Computed values

y-Y2Si2O7, +2% uniaxial strain along [100], other dimensions held by PBE → hole eff. mass (directional harmonic avg.) 4.873 m0
Ca2Mg2OF6 (space group Pmmn) by PW91 (remark: doubtful) → hole eff. mass (directional harmonic avg.) 9.043 m0
monoclinic Zn3Cd4BeTe8 (space group Pm) by r2SCAN → hole eff. mass (directional harmonic avg.) 0.309 m0
rhombohedral RbO3Br (space group R3m), on the lattice of CsO3Br by PBE → hole eff. mass (directional harmonic avg.) 5.096 m0
orthorhombic Ti2ZrHfO8 (space group Pmmm), -2% biaxial strain in the (001) plane by PBE (remark: doubtful) → hole eff. mass (directional harmonic avg.) 2.630 m0
YInAlN3 (space group Imm2) by PBEsol → hole eff. mass (directional harmonic avg.) 0.401 m0
trigonal ordered Mg0.75Zn0.25O (space group P3m1) by PBEsol → hole eff. mass (directional harmonic avg.) 1.008 m0
GeSi2N4 (space group Pm) by GFN1-xTB (tight binding) → hole eff. mass (directional harmonic avg.) 1.976 m0
trigonal SnGeSi2O8 (space group P321), P321 order with 100% unlike pairs by PBEsol+D3 (remark: doubtful) → hole eff. mass (directional harmonic avg.) 2.738 m0
trigonal Ga3In9Se6TeS5 (space group P31m) by PBE+D3(BJ) → hole eff. mass (directional harmonic avg.) 0.208 m0
tetragonal YLaMgO4 (space group I4mm) by PBEsol (remark: doubtful) → hole eff. mass (directional harmonic avg.) 1.649 m0
InGaAl2O6 (space group R3) by PBE (remark: doubtful) → hole eff. mass (directional harmonic avg.) 1.665 m0
orthorhombic ordered Ga0.75Al0.25N (space group Amm2), +1% uniaxial strain along [010] by PBE → hole eff. mass (directional harmonic avg.) 0.463 m0
monoclinic Zr2HfSiO8 (space group Pm) by vdW-DF2 → hole eff. mass (directional harmonic avg.) 2.280 m0
BaSrHf2O6 (space group P4/mmm), -2.4% uniaxial strain along [110] by PBEsol → hole eff. mass (directional harmonic avg.) 1.171 m0, strain energy 3.588 meV per atom, applied uniaxial stress (σ > 0 for tension) -5.668 GPa
monoclinic AlScO3 (space group Cm), -1.6% uniaxial strain along [100] by LDA (remark: doubtful: the differences between the cells may be largely numerical noise or rounding) → hole eff. mass (directional harmonic avg.) 1.673 m0